Calculated properties

At the PBEsol on r2SCAN geometries level, an Hf atom occupying an Nb site in amorphous NbN (mean over sites) (remark: not checked against measurements; a learned potential made the glass; sites were chosen for an easy hop of the host's atom) shows a defect-pair binding energy with a neighbouring V_Nb (positive: attractive, negative: repulsive) of 0.06 eV, a migration energy for exchange with a neighbouring Nb vacancy of 1.29 eV and a ΔQ relative to Nb self-diffusion (ΔE_m − E_b, vacancy mechanism, E_b > 0 for attraction) of -0.30 eV.